Simulation summary

Q: What does r2SCAN give for a (11-20)-oriented surface of CdZn<sub>3</sub>S<sub>2</sub>Te<sub>2</sub> (P3m1, No. 156) (8.3 Å thick)?
A: The IP is 5.74 eV.

Task: estimate the r2SCAN result for a (001)-oriented surface of Ba<sub>2</sub>In<sub>2</sub>O<sub>5</sub> (C2/m, No. 12) (11.9 Å thick).
Answer: IP 4.90 eV

Q: What does r²SCAN+D3(BJ) give for a (11-20)-oriented surface of KInSbH (R3m, No. 160) (6.8 Å thick)?
A: The IP is 3.94 eV.

Q: What does HSE06 give for a (0001)-oriented surface of In<sub>2</sub>Te<sub>3</sub> (R-3c, No. 167) (10.0 Å thick)?
A: The IP is 5.89 eV.

Q: What does r2SCAN give for a (100)-oriented surface of Cu<sub>2</sub>CdSiS<sub>4</sub> (I-42m, No. 121) (5.4 Å thick)?
A: The IP is 5.74 eV.

Task: estimate the LDA result for a (11-20)-oriented surface of CdZn<sub>2</sub>Se<sub>3</sub> (P3m1, No. 156) (8.2 Å thick).
Answer: IP 5.92 eV

Q: What does PBEsol give for a (10-10)-oriented surface of Sc<sub>2</sub>Te<sub>3</sub> (R-3, No. 148) (8.1 Å thick)?
A: The IP is 5.04 eV.

Task: estimate the HISS result for a (11-20)-oriented surface of AuCoO<sub>2</sub> (R-3m, No. 166) (7.2 Å thick).
Answer: IP 4.96 eV

Q: What does r2SCAN give for a (010)-oriented surface of AgBi<sub>2</sub>Se<sub>3</sub>Cl (P2<sub>1</sub>/m, No. 11) (10.2 Å thick)?
A: The IP is 5.28 eV.

Task: estimate the HSE06 result for a (11-20)-oriented surface of CsNaCd<sub>2</sub>Sb<sub>2</sub> (P-3m1, No. 164) (7.3 Å thick) (remark: doubtful: this k-mesh is coarse for a metal).
Answer: IP 3.81 eV

Task: estimate the rev-vdW-DF2 result for a (100)-oriented surface of Rb<sub>2</sub>AgCl<sub>7</sub> (C2/m, No. 12) (10.0 Å thick).
Answer: IP 6.10 eV

Task: estimate the HISS result for a (100)-oriented surface of Ga<sub>2</sub>AlN<sub>2</sub>P (Imm2, No. 44) (10.2 Å thick).
Answer: IP 6.33 eV

Task: estimate the HSE12 result for a (11-20)-oriented surface of ZnAlSbTe (R3m, No. 160) (8.7 Å thick).
Answer: IP 5.64 eV

Q: What does HSE06 give for a (100)-oriented surface of CdHg<sub>2</sub>ZnS<sub>4</sub> (I-42m, No. 121) (8.6 Å thick)?
A: The IP is 6.91 eV.

Task: estimate the PBEsol result for a (110)-oriented surface of FrAt (Pm-3m, No. 221) (16.5 Å thick).
Answer: IP 4.74 eV

Q: What does HSE06 give for a (110)-oriented surface of perite PbBiO<sub>2</sub>Cl (20.4 Å thick)?
A: The IP is 5.98 eV.